First-principles data

AlGa$_2$P$_3$ (#119), (001) plane strained biaxially by -1.5% by GFN1-xTB (tight binding) → volume 21.8 A^3/atom
BaLiO$_6$ScTe (#216) by LDA+U → average electron effective mass 1.03 mₑ
BaSr2MgGe2O8 (P-3m1), -4.5% biaxial strain in the (0001) plane, other dimensions held by GLLB-SC → average electron effective mass 0.48 mₑ
NiO, sheet by r2SCAN → magnetic moment per atom 0.69 μB per atom
AgAuIn (#194), in the unit cell of AuNiIn by PBEsol → DOS near E$_F$ (about ±0.2 eV) 0.162 states/eV per atom
wurtzite MgO (P63mc) by PW91 → calculated bandgap energy 3.52 eV [observed: MgO (rock salt, Fm-3m): band gap 7.7 eV]
GeO$_8$SiSn$_2$ (#5), (100) plane strained biaxially by +0.75% by HSE06@PBE → calculated lowest direct band-gap energy E$_{dir}$ 4.451 eV
O$_4$TiW (#65), uniaxial strain ∥ [010]: +3% by r2SCAN → calculated bandgap energy 0.00 eV